a photovoltaic cell's simulation (drift-diffusion, with HSE06's gap and AMSET on r2SCAN's bands) predicts that CdZn4Te5 [R3m] (light: 520, lifetime: 1, gap: HSE06, bands: semilocal) has a ηPV (520 nm laser illumination) of 46.6 %, an open-circuit photovoltage under laser excitation at 520 nm of 1.33 V, a short-circuit current per unit incident power under 520 nm laser illumination of 416 mA/W and a FF (laser, λ = 520 nm) of 85 %.
a photovoltaic cell's simulation (drift-diffusion, with HSE06's gap and AMSET on r2SCAN's bands) gives ThTe2I2 [P-1] (light: 520, lifetime: 1, gap: HSE06, bands: semilocal) a ηPV (520 nm laser illumination) of 33.0 %, an open-circuit photovoltage under laser excitation at 520 nm of 1.33 V, a short-circuit current per unit incident power under 520 nm laser illumination of 359 mA/W and a FF (laser, λ = 520 nm) of 69 %.
a photovoltaic cell's simulation (drift-diffusion, with HSE06's gap and AMSET on r2SCAN's bands) predicts that CdMgGe2P4 [I-4] (light: 520, lifetime: 1, gap: HSE06, bands: semilocal) has a ηPV (520 nm laser illumination) of 57.8 %, an open-circuit photovoltage under laser excitation at 520 nm of 1.67 V, a short-circuit current per unit incident power under 520 nm laser illumination of 399 mA/W and a FF (laser, λ = 520 nm) of 87 %.
a photovoltaic cell's simulation (drift-diffusion from r2SCAN+rVV10 and HSE06, with an input set by hand) gives Bi2Mg10Te7 [C2] (light: 520, lifetime: 1, gap: HSE06, bands: semilocal, shift: -0.2) (remark: with an input set by hand) a ηPV (520 nm laser illumination) of 41.7 %, an open-circuit photovoltage under laser excitation at 520 nm of 1.27 V, a short-circuit current per unit incident power under 520 nm laser illumination of 413 mA/W and a FF (laser, λ = 520 nm) of 80 %.
a photovoltaic cell's simulation (drift-diffusion, with HSE06's gap and AMSET on r2SCAN's bands) gives beta-NaFeO2-type CdGeN2 (light: 520, lifetime: 1, gap: HSE06, bands: semilocal) a ηPV (520 nm laser illumination) of 50.6 %, an open-circuit photovoltage under laser excitation at 520 nm of 1.75 V, a short-circuit current per unit incident power under 520 nm laser illumination of 399 mA/W and a FF (laser, λ = 520 nm) of 72 %.
a photovoltaic cell's simulation (drift-diffusion, with HSE06's gap and AMSET on r2SCAN's bands) predicts that ordered ZnSe0.875S0.125 [F-43m] (light: 520, lifetime: 1, gap: HSE06, bands: semilocal) has a ηPV (520 nm laser illumination) of 62.2 %, an open-circuit photovoltage under laser excitation at 520 nm of 1.82 V, a short-circuit current per unit incident power under 520 nm laser illumination of 403 mA/W and a FF (laser, λ = 520 nm) of 85 %.
a photovoltaic cell's simulation (drift-diffusion, with HSE06's gap and AMSET on r2SCAN's bands) predicts that Al3GaLiAs3Se2 [Imm2] (light: 520, lifetime: 1, gap: HSE06, bands: semilocal) has a ηPV (520 nm laser illumination) of 53.5 %, an open-circuit photovoltage under laser excitation at 520 nm of 1.74 V, a short-circuit current per unit incident power under 520 nm laser illumination of 398 mA/W and a FF (laser, λ = 520 nm) of 77 %.